## the second transition state in the aqueous cleavage of the Ge-Ge bond of Ge(OH)3-GeH3 (a cluster model of germanium) by NH2O⁻, 3 further explicit waters, etchant at 1 mol/L, associative path; at this point: Ge-Ge breaks
ωB97M-V/SMD//B3LYP-D4 results
Wiberg bond index of the Ge–Ge bond to the leaving group: 0.16
partial charge on the central Ge from IAO population analysis: 1.71 e
IAO charge on the leaving Ge: -0.36 e